The reaction La-O + H2O → La-OH + H-O of one molecule with one La-O bond in a-La2Si2O7 (at one 2.64 Å bond picked as typical, with the attacked La bonded to 8 O, and the leaving O to 1 Si and 3 La at angles of 94°, 98° and 113° to the bond) was studied in PBE0-D3(BJ) on r²SCAN+rVV10 geometries (remark: a learned potential made the glass), where its calculated supercell bandgap at the Γ point prior to insertion of the molecule equals 6.96 eV and its calculated Γ-point band gap of the supercell in the pre-reaction complex equals 7.03 eV. Within PBE0-D3(BJ) on r²SCAN+rVV10 geometries, the reaction Si-O + HF → Si-F + H-O of one molecule with one Si-O bond in organosilicate glass (SiCOH) with one methyl group to three Si (modelled as Si30C10O55H30) (at one 1.63 Å bond picked for a low transition state, with the attacked Si bonded to 4 O, and the leaving O to 2 Si at an angle of 127° to the bond) (remark: the glass is a bond-switching model) is found to have a calculated supercell bandgap at the Γ point prior to insertion of the molecule of 7.95 eV, a calculated Γ-point band gap of the supercell in the pre-reaction complex of 8.01 eV, a calculated band gap Eg at Γ for the transition structure of 7.89 eV and a calculated zone-centre energy gap of the cell at the product geometry of 8.02 eV.